crystal; symmetry; case; theory; remark; result; observed
Ni2LuB2C; I4/mmm, #139; neutral Vac_{C}, calculated in a cell of 30 atoms; PBE; -; mean density of states in a window of roughly ±0.4 eV centred on EF 0.396 states/eV per atom; -
Nb2TiCN2; Imm2, #44; (010) surface, 4.3 Å thin film; PBEsol; -; γ_surf 1.69 J m⁻²; -
Al2AsBi; R3m, #160; (11-20) surface, 4.2 Å thin film; revPBE; -; IP 5.00 eV; -
ordered Sn0.5Si0.5O2; Cmmm, #65; (010) surface, 12.9 Å thin film; MS2; -; IP 7.44 eV; -
CoNiAl2; P4/mmm; (110) surface, 8.2 Å film; PBEsol; doubtful: it includes the strain energy of another functional's geometry; γ_surf 2.16 J m⁻²; -
LaNi2As2; P4/nmm; Si substituting for As (5-fold site), 12.5% Si; PBE; -; "lattice parameter a 4.258 Å; lattice parameter c 9.509 Å; average distance from the dopant site to its 5 nearest neighbors 2.352 Å; relative change in mean atomic volume -0.447 %"; -
Hg2Cd4SeS5; P3m1, #156; -; PBEsol0; -; theoretical band-gap energy 1.73 eV; -
NiCoRu; P3m1, #156; -; MACE-MPA-0 (machine-learned potential); -; "arithmetic mean of the Voigt and Reuss shear moduli 124.5 GPa; Young's modulus E in the Hill approximation 315.9 GPa; elastic stiffness c11 435.1 GPa; elastic stiffness c12 163.2 GPa; elastic stiffness c13 117.4 GPa; elastic stiffness c33 394.6 GPa"; -
SbNbSe4; -; Pb_{Sb} in a sheet, doped with 25% lead, biaxially strained in-plane by +3%; PBE; -; mean density of states in a window of roughly ±0.4 eV centred on EF 0.257 states/eV per atom; -
ordered AlP0.8As0.2; R3m, #160; -; HSEsol; -; "theoretical width of the largest electronic gap close to EF 1.937 eV; theoretical highest occupied to lowest unoccupied eigenvalue gap 1.937 eV"; -
ordered W0.5Mo0.5N; Pmc21, #26; neutral Vac_{N} (next to 2 Mo and 4 W), supercell size: 32 atoms, reference: pure elements; r²SCAN; -; formation enthalpy 2.09 eV; -
ordered Ga0.5Al0.5P; P3m1, #156; (11-20) surface, 7.6 Å thin film; LDA; -; CBM depth below vacuum 4.16 eV; -
ZrMg2O4; I-42d, #122; N_{O}, N doping level: 6.25%; r²SCAN; -; "cell spin magnetic moment 1 μ_B; highest spin moment of any atom 0.640 μ_B"; -
CdS; I-4m2, #119; at a (001) biaxial strain of +2%; HSE06; -; "theoretical width of the largest electronic gap close to EF 1.928 eV; theoretical highest occupied to lowest unoccupied eigenvalue gap 1.928 eV"; unstrained CdS (phase not stated): band gap 2.4 eV (bulk crystal)
SnC; P3m1, #156; N_{C} (site 1 of 5), N doping level: 6.67%; HSE06+D3(BJ); doubtful; "cell spin magnetic moment 0.500 μ_B; highest spin moment of any atom 0.053 μ_B"; -
ordered MgSn0.5Ge0.5O3; Cm, #8; -; PBEsol; -; formation enthalpy -2.02 eV per atom; -